DFT results

Task: estimate the r2SCAN meta-GGA result for diniobium nitride (P6_3/mmc) (in the Mo2N lattice).
Answer: density of states within about 0.2 eV of the Fermi level 0.440 states/eV per atom, Drude plasma energy (mean over directions) 4.748 eV, Drude plasma energy (in the basal plane) 5.340 eV, Drude plasma energy (along c) 3.255 eV, resistivity times mean free path, ρλ (mean over directions) 11.44 10⁻¹⁶ Ω m² and resistivity times mean free path, ρλ (in the basal plane) 8.940 10⁻¹⁶ Ω m²

Task: estimate the r²SCAN+D3(BJ) result for 4H-tin disulfide (-3.6% uniaxial deformation along [11-20]).
Answer: lattice constant a 3.649 Å, lattice constant c 12.01 Å, density 4.487 g/cm³, mean distance to the nearest neighbour 2.539 Å, shortest distance from S to its first shell of neighbours 2.539 Å and longest distance from S to its first shell of neighbours 2.588 Å
Experiment gives unstrained SnS2 (P-3m1) a density of 4.6 g/cm³ (specific gravity relative to water). Experiment gives unstrained SnS2 (berndtite-4H, P63mc) a = 3.65, c = 11.8 Å.

Q: What does GGA-PBEsol give for AgInSn2 (P4/mmm)?
A: The density of states within about 0.2 eV of the Fermi level is 0.392 states/eV per atom and the mean Fermi velocity is 9.559 10⁵ m/s.

Task: estimate the rVV10 result for BrCl (Cm).
Answer: highest zone-centre vibration of the computed cell 308.4 cm⁻¹

Task: estimate the r2SCAN meta-GGA result for VGe2W3 (P4/mmm).
Answer: energy of formation 0.26 eV/atom

Q: What does DFT-LDA give for Ba2TiSnS6 (Fm-3m)?
A: The bulk modulus is 77 GPa.

Q: What does r2SCAN meta-GGA give for Mg3ZnO4 (Pm)?
A: The lattice constant a is 5.103 Å, the lattice constant b is 3.270 Å, the lattice constant c is 5.650 Å, the density is 3.563 g/cm³, the mean distance to the nearest neighbour is 1.966 Å and the β of the conventional cell is 90.00 °.

Q: What does GGA-PBEsol give for ordered Hf0.5Zr0.5NbV2Ge2 (I4mm)?
A: The lowest optical phonon at the zone centre (negative if imaginary) is 94.60 cm⁻¹.

Task: estimate the GGA-PBEsol result for ordered Ba2SiSe1.5S2.5 (P1).
Answer: bulk modulus 30 GPa

Q: What does r2SCAN meta-GGA give for Sc4N2O3 (C2/m)?
A: The density is 3.808 g/cm³, the mean distance to the nearest neighbour is 2.073 Å, the lattice constant a is 10.38 Å, the lattice constant b is 3.153 Å, the lattice constant c is 8.043 Å and the β of the conventional cell is 122.0 °.

Q: What does r2SCAN meta-GGA give for ferroelectric LiTaO3 (R3c)?
A: The lattice constant a is 5.137 Å, the lattice constant c is 13.80 Å, the density is 7.453 g/cm³, the mean distance to the nearest neighbour is 1.936 Å, the shortest distance from O to its first shell of neighbours is 1.911 Å and the longest distance from O to its first shell of neighbours is 2.276 Å.
As measured, LiTaO3 (R3c) has a = 5.154, c = 13.783 Å (single crystal) and a density of 7.45 g/cm³ (3m, single crystal).

Q: What does HSE06 hybrid DFT give for CdHfO3 (R-3) (+0.8% biaxial strain in the (10-10) plane)?
A: The lattice constant c is 15.11 Å, the density is 8.461 g/cm³, the mean distance to the nearest neighbour is 2.086 Å, the shortest distance from Hf to its first shell of neighbours is 2.042 Å, the longest distance from Hf to its first shell of neighbours is 2.153 Å and the strain normal to the (10-10) plane is -0.711 %.